DFT results

[HSE06] Ba₂Hf₂ZrO₈ (space group C2/m): calculated minimum vertical band gap = 5.803 eV
[HSE06] Pb₂Mg₅S₄Se₃ (space group R3m), keeping the Hg₂Mg₅S₄Se₃ lattice: calculated minimum vertical band gap = 2.042 eV
[HSE06] Zn2PtO4 (space group Cmmm): calculated minimum vertical band gap = 2.909 eV
[HSE06+D3(BJ)] C28H12F4N4O2S2 (space group P-1): calculated minimum vertical band gap = 0.773 eV